Formula; Functional; Remark; Result
lone P ad-atom on Ru(10-10); transition-state theory on r2SCAN+rVV10 with PBEsol's prefactor; "this method missed its lab check on barriers; the slab's magnetism may be an artefact"; "site-to-site jump frequency per path along the easiest direction at 25 °C 9.8 s⁻¹; site-to-site jump frequency per path along the easiest direction at 100 °C 2200 s⁻¹; site-to-site jump frequency per path along the easiest direction at 250 °C 1.1e+06 s⁻¹; site-to-site jump frequency per path along the easiest direction at 400 °C 3.3e+07 s⁻¹"
lone Al ad-atom on Rh(111); transition-state theory on RPBE with PBEsol's prefactor; the same calculation in r2SCAN+rVV10 missed its lab check on barriers; "site-to-site jump frequency per path along the easiest direction at 25 °C 2.8e+09 s⁻¹; site-to-site jump frequency per path along the easiest direction at 100 °C 1.2e+10 s⁻¹; site-to-site jump frequency per path along the easiest direction at 250 °C 6.4e+10 s⁻¹; site-to-site jump frequency per path along the easiest direction at 400 °C 1.6e+11 s⁻¹"
isolated Mo atom on a WSe2 monolayer under 1.5% in-plane biaxial tensile strain; transition-state theory on r2SCAN+rVV10; this method missed its lab check on barriers; site-to-site jump frequency per path along the easiest direction at 25 °C 7.5e+10 s⁻¹
isolated Ti atom on a WS2 monolayer under 3% in-plane biaxial tensile strain; transition-state theory on PBEsol with r2SCAN+rVV10's prefactor; "the same calculation in r2SCAN+rVV10 missed its lab check on barriers; a closer site of lower spin may have been missed"; "site-to-site jump frequency per path along the easiest direction at 25 °C 93 s⁻¹; site-to-site jump frequency per path along the easiest direction at 100 °C 14000 s⁻¹; site-to-site jump frequency per path along the easiest direction at 250 °C 4e+06 s⁻¹; site-to-site jump frequency per path along the easiest direction at 400 °C 9.4e+07 s⁻¹"
single Ir atom adsorbed on monolayer 1T-HfS2; transition-state theory on rev-vdW-DF2; "the same calculation in r2SCAN+rVV10 missed its lab check on barriers; the prefactor is assumed, and may be tenfold off"; "site-to-site jump frequency per path along the easiest direction at 25 °C 82000 s⁻¹; site-to-site jump frequency per path along the easiest direction at 100 °C 4e+06 s⁻¹; site-to-site jump frequency per path along the easiest direction at 250 °C 3.5e+08 s⁻¹; site-to-site jump frequency per path along the easiest direction at 400 °C 4.6e+09 s⁻¹"
isolated Ir_ad on Pt(111) (biaxial tension, ε = 3%); transition-state theory on r2SCAN+rVV10 with PBEsol's prefactor; "not checked against measurements; functionals disagree on its spin; the slab's magnetism may be an artefact"; "site-to-site jump frequency per path along the easiest direction at 25 °C 32 s⁻¹; site-to-site jump frequency per path along the easiest direction at 100 °C 5300 s⁻¹; site-to-site jump frequency per path along the easiest direction at 250 °C 1.8e+06 s⁻¹; site-to-site jump frequency per path along the easiest direction at 400 °C 4.6e+07 s⁻¹"
single-atom Pt on H-saturated diamond(111) (one H per top-layer C); transition-state theory on r2SCAN+rVV10; "this method missed its lab check on barriers; it has partly or wholly broken a bond of the surface; the prefactor is assumed, and may be tenfold off"; "site-to-site jump frequency per path along the easiest direction at 25 °C 3.2e-17 s⁻¹; site-to-site jump frequency per path along the easiest direction at 100 °C 3.1e-11 s⁻¹; site-to-site jump frequency per path along the easiest direction at 250 °C 0.00022 s⁻¹; site-to-site jump frequency per path along the easiest direction at 400 °C 1.5 s⁻¹"
lone W ad-atom on Mo(211); transition-state theory on RPBE with r2SCAN+rVV10's prefactor; "the same calculation in r2SCAN+rVV10 missed its lab check on barriers; the adatom is metastable, as it's lower once it enters or rearranges the surface"; "site-to-site jump frequency per path along the easiest direction at 25 °C 33 s⁻¹; site-to-site jump frequency per path along the easiest direction at 100 °C 4800 s⁻¹; site-to-site jump frequency per path along the easiest direction at 250 °C 1.4e+06 s⁻¹; site-to-site jump frequency per path along the easiest direction at 400 °C 3.3e+07 s⁻¹"
lone Nb ad-atom on Pd(100); transition-state theory on r2SCAN+rVV10 with PBEsol's prefactor; "this method missed its lab check on barriers; the adatom is metastable, as it's lower once it enters or rearranges the surface; the slab's magnetism may be an artefact"; "site-to-site jump frequency per path along the easiest direction at 25 °C 8e-19 s⁻¹; site-to-site jump frequency per path along the easiest direction at 100 °C 1.2e-12 s⁻¹; site-to-site jump frequency per path along the easiest direction at 250 °C 1.3e-05 s⁻¹; site-to-site jump frequency per path along the easiest direction at 400 °C 0.10 s⁻¹"
single W adatom on the Cu(111) surface whose outermost layer is one-quarter Ga; transition-state theory on RPBE with r2SCAN+rVV10's prefactor; "not checked against measurements; functionals disagree on its spin; the added element's arrangement is assumed; only a scale, as the barrier is under 3 kT"; "site-to-site jump frequency per path along the easiest direction at 250 °C 7.8e+10 s⁻¹; site-to-site jump frequency per path along the easiest direction at 400 °C 1.4e+11 s⁻¹"
single Mg adatom on clean TiN(100); transition-state theory on r2SCAN+rVV10; "this method missed its lab check on barriers; the program warned about an electronic state"; "site-to-site jump frequency per path along the easiest direction at 25 °C 2.4e+07 s⁻¹; site-to-site jump frequency per path along the easiest direction at 100 °C 3e+08 s⁻¹; site-to-site jump frequency per path along the easiest direction at 250 °C 5.6e+09 s⁻¹; site-to-site jump frequency per path along the easiest direction at 400 °C 2.8e+10 s⁻¹"
lone Ge ad-atom on Ag(111); transition-state theory on RPBE with r2SCAN+rVV10's prefactor; "the same calculation in r2SCAN+rVV10 missed its lab check on barriers; only a scale, as the barrier is under 3 kT"; "site-to-site jump frequency per path along the easiest direction at 25 °C 2.2e+11 s⁻¹; site-to-site jump frequency per path along the easiest direction at 100 °C 3.4e+11 s⁻¹; site-to-site jump frequency per path along the easiest direction at 250 °C 5.6e+11 s⁻¹; site-to-site jump frequency per path along the easiest direction at 400 °C 7.4e+11 s⁻¹"
single Fe atom adsorbed on monolayer 1T-PtSe2; transition-state theory on rev-vdW-DF2 with r2SCAN+rVV10's prefactor; the same calculation in r2SCAN+rVV10 missed its lab check on barriers; "site-to-site jump frequency per path along the easiest direction at 25 °C 3000 s⁻¹; site-to-site jump frequency per path along the easiest direction at 100 °C 200000 s⁻¹; site-to-site jump frequency per path along the easiest direction at 250 °C 2.4e+07 s⁻¹; site-to-site jump frequency per path along the easiest direction at 400 °C 3.4e+08 s⁻¹"
single Mo adatom on the Al(111) surface whose outermost layer is one-quarter In; transition-state theory on PBEsol; "not checked against measurements; a lower route may have been missed; a lower site may have been missed; the adatom is metastable, as it's lower once it enters or rearranges the surface; functionals disagree on its spin; the added element's arrangement is assumed; the prefactor is assumed, and may be tenfold off"; "site-to-site jump frequency per path along the easiest direction at 25 °C 15 s⁻¹; site-to-site jump frequency per path along the easiest direction at 100 °C 4100 s⁻¹; site-to-site jump frequency per path along the easiest direction at 250 °C 2.6e+06 s⁻¹; site-to-site jump frequency per path along the easiest direction at 400 °C 1e+08 s⁻¹"
isolated Sn atom on Cl–Si(111) with one Cl bonded to every outermost Si atom; transition-state theory on rev-vdW-DF2 with r2SCAN+rVV10's prefactor; "the same calculation in r2SCAN+rVV10 missed its lab check on barriers; the adatom is metastable, as it's lower once it enters or rearranges the surface"; "site-to-site jump frequency per path along the easiest direction at 25 °C 5200 s⁻¹; site-to-site jump frequency per path along the easiest direction at 100 °C 300000 s⁻¹; site-to-site jump frequency per path along the easiest direction at 250 °C 3.1e+07 s⁻¹; site-to-site jump frequency per path along the easiest direction at 400 °C 4.1e+08 s⁻¹"
a single H adatom on bare WC(0001), ending in W; transition-state theory on r2SCAN+rVV10; this method missed its lab check on barriers; "site-to-site jump frequency per path along the easiest direction at 25 °C 1.4e+07 s⁻¹; site-to-site jump frequency per path along the easiest direction at 100 °C 2.4e+08 s⁻¹; site-to-site jump frequency per path along the easiest direction at 250 °C 6.1e+09 s⁻¹; site-to-site jump frequency per path along the easiest direction at 400 °C 3.8e+10 s⁻¹"
single Ni atom adsorbed on monolayer 1T-PtS2; transition-state theory on PBEsol with r2SCAN+rVV10's prefactor; the same calculation in r2SCAN+rVV10 missed its lab check on barriers; "site-to-site jump frequency per path along the easiest direction at 25 °C 4.6e+06 s⁻¹; site-to-site jump frequency per path along the easiest direction at 100 °C 6.9e+07 s⁻¹; site-to-site jump frequency per path along the easiest direction at 250 °C 1.5e+09 s⁻¹; site-to-site jump frequency per path along the easiest direction at 400 °C 8.3e+09 s⁻¹"